We ran r²SCAN+rVV10 on glassy Ga–Te–Se (17 at.% Ga, 77 at.% Te and 6 at.% Se) (remark: a learned potential made the glass) and found that its material density is 5.494 g/cc, its Young's modulus E is 22.1 GPa, its mean coordination is 2.64, its bond length averaged over all bonds is 2.718 Å and its E_form is -0.0836 eV/atom.
We ran r²SCAN+rVV10 on glassy In-Sn-O (cation ratio In:Sn = 67:33) (remark: a learned potential made the glass) and found that its material density is 6.778 g/cc, its Young's modulus E is 116 GPa, its ⟨CN_cation⟩ is 5.76, its bond length averaged over all bonds is 2.130 Å and its E_form is -1.78 eV/atom.
We ran HSE06 on glassy Si-Al-O-N (cation ratio Si:Al = 87:13, N/(N+O) = 0.23) (remark: a learned potential made the glass) and found that its calculated bandgap energy with band tails included is 5.07 eV.
When glassy Si-Y-O-N (cation ratio Si:Y = 94:6, N/(N+O) = 0.94) is calculated with r²SCAN with HSE06's shift (remark: a learned potential made the glass), the calculated E_Tauc is 4.40 eV and the refractive index at a wavelength of 633 nm is 2.037.
When amorphous Hf54Ge21Nb16Si9 oxide is calculated with r²SCAN (remark: a learned potential made the glass), the static dielectric constant is 14.3.
We ran r²SCAN+rVV10 on amorphous Al52Zr31Si17 oxide (remark: a learned potential made the glass) and found that its material density is 3.767 g/cc, its Young's modulus E is 128 GPa, its ⟨CN_cation⟩ is 4.97, its bond length averaged over all bonds is 1.901 Å and its E_form is -3.29 eV/atom.
When glassy SiAlZnNaOx (Si:Al:Zn:Na = 56:17:15:12) is calculated with r²SCAN (remark: a learned potential made the glass), the static dielectric constant is 5.85.
When amorphous Hf91Mg9 oxide is calculated with r²SCAN with HSE06's shift (remark: a learned potential made the glass), the calculated E_Tauc is 5.54 eV and the refractive index at a wavelength of 633 nm is 2.063.
We ran r²SCAN on glassy Ge–Si–Se (21 at.% Ge, 42 at.% Si and 37 at.% Se) (remark: a learned potential made the glass) and found that its static dielectric constant is 12.6.
We ran r²SCAN+rVV10 on glassy Si2C3 (density 2.252 g/cm³) (remark: a learned potential made the glass) and found that its Young's modulus E is 187 GPa, its bond length averaged over all bonds is 1.850 Å, its E_form is 0.460 eV/atom and its hydrostatic pressure is -7.1 GPa.
When glassy BSiPOx (B:Si:P = 44:39:17) is calculated with r²SCAN with HSE06's shift (remark: a learned potential made the glass), the calculated E_Tauc is 7.77 eV and the refractive index at a wavelength of 633 nm is 1.475.
We ran r²SCAN+rVV10 on glassy Sn–Ge–Se (15 at.% Sn, 21 at.% Ge and 64 at.% Se) (remark: a learned potential made the glass) and found that its material density is 4.614 g/cc, its Young's modulus E is 19.5 GPa, its mean coordination is 2.74, its bond length averaged over all bonds is 2.507 Å and its E_form is -0.259 eV/atom.
We ran r²SCAN on glassy tin aluminum oxide (Al/(Sn+Al) = 0.22) (remark: a learned potential made the glass) and found that its static dielectric constant is 14.9.
We ran r²SCAN+rVV10 on glassy InSiGaOx (In:Si:Ga = 73:18:9) (remark: a learned potential made the glass) and found that its material density is 5.880 g/cc, its Young's modulus E is 99.4 GPa, its ⟨CN_cation⟩ is 5.16, its bond length averaged over all bonds is 2.057 Å and its E_form is -2.04 eV/atom.
We ran r²SCAN with HSE06's shift on glassy Si:H (22 at.% H, density 2.096 g/cm³) (remark: a learned potential made the glass; this method failed a lab check: refractive index) and found that its refractive index at a wavelength of 633 nm is 3.727.
When glassy Ge–Sb–Se (44 at.% Ge, 20 at.% Sb and 36 at.% Se) is calculated with r²SCAN with HSE06's shift (remark: a learned potential made the glass; this method failed a lab check: Tauc gap, between like materials), the calculated E_Tauc is 0.633 eV.
When glassy HfAlZrOx (Hf:Al:Zr = 65:22:13) is calculated with r²SCAN+rVV10 (remark: a learned potential made the glass), the material density is 7.777 g/cc, the Young's modulus E is 145 GPa, the ⟨CN_cation⟩ is 5.97, the bond length averaged over all bonds is 2.051 Å and the E_form is -3.61 eV/atom.
When glassy As–Te–Se (24 at.% As, 55 at.% Te and 21 at.% Se) is calculated with r²SCAN with HSE06's shift (remark: a learned potential made the glass), the refractive index at a wavelength of 1550 nm is 4.127.
We ran r²SCAN+rVV10 on amorphous Hf58La34Al8 oxide (remark: a learned potential made the glass) and found that its material density is 7.859 g/cc, its Young's modulus E is 118 GPa, its ⟨CN_cation⟩ is 6.38, its bond length averaged over all bonds is 2.241 Å and its E_form is -3.73 eV/atom.
When glassy Zr-Hf-Sr-Al-O-N (cation ratio Zr:Hf:Sr:Al = 63:17:13:7, N/(N+O) = 0.25) is calculated with r²SCAN (remark: a learned potential made the glass), the static dielectric constant is 23.4.
We ran r²SCAN on melt-quenched amorphous Co–B–P (68 at.% Co, 15 at.% B and 17 at.% P) (remark: a learned potential made the glass) and found that its material density is 7.763 g/cc, its mean coordination is 11.6, its bond length averaged over all bonds is 2.403 Å and its E_form is -0.122 eV/atom.
When glassy B-Mg-O-N (cation ratio B:Mg = 53:47, N/(N+O) = 0.29) is calculated with r²SCAN (remark: a learned potential made the glass), the static dielectric constant is 7.12.
We ran r²SCAN with HSE06's shift on glassy SiMgOx (Si:Mg = 69:31) (remark: a learned potential made the glass) and found that its calculated E_Tauc is 6.11 eV and its refractive index at a wavelength of 633 nm is 1.530.
We ran r²SCAN with HSE06's shift on glassy Ge–As–Se (40 at.% Ge, 29 at.% As and 31 at.% Se) (remark: a learned potential made the glass; this method failed a lab check: Tauc gap, between like materials) and found that its calculated E_Tauc is 0.568 eV.
We ran r²SCAN on glassy indium zinc aluminum oxide (Zn/(In+Zn+Al) = 0.12, Al/(In+Zn+Al) = 0.07) (remark: a learned potential made the glass) and found that its static dielectric constant is 15.6.
When glassy Ge–Sb–Te (24 at.% Ge, 41 at.% Sb and 35 at.% Te) is calculated with r²SCAN with HSE06's shift (remark: a learned potential made the glass; this method failed a lab check: Tauc gap, between like materials), the calculated E_Tauc is 0.257 eV.
When glassy ZrTaOx (Zr:Ta = 62:38) is calculated with r²SCAN (remark: a learned potential made the glass), the static dielectric constant is 22.1.
We ran r²SCAN+rVV10 on glassy hafnium tantalum lanthanum oxide (Ta/(Hf+Ta+La) = 0.07, La/(Hf+Ta+La) = 0.05) (remark: a learned potential made the glass) and found that its material density is 9.250 g/cc, its Young's modulus E is 145 GPa, its ⟨CN_cation⟩ is 6.40, its bond length averaged over all bonds is 2.119 Å and its E_form is -3.68 eV/atom.
When glassy Ge–Te–S (17 at.% Ge, 16 at.% Te and 67 at.% S) is calculated with r²SCAN+rVV10 (remark: a learned potential made the glass), the material density is 3.134 g/cc, the Young's modulus E is 12.9 GPa, the mean coordination is 2.36, the bond length averaged over all bonds is 2.273 Å and the E_form is -0.0868 eV/atom.
We ran r²SCAN on amorphous Sb39As23Se38 (remark: a learned potential made the glass) and found that its static dielectric constant is 28.5.
When amorphous B36Ca36Al28 oxide is calculated with r²SCAN with HSE06's shift (remark: a learned potential made the glass), the calculated E_Tauc is 6.22 eV and the refractive index at a wavelength of 633 nm is 1.641.
We ran r²SCAN with HSE06's shift on amorphous In50Ga38Sn12 oxide (remark: a learned potential made the glass) and found that its refractive index at a wavelength of 633 nm is 2.046.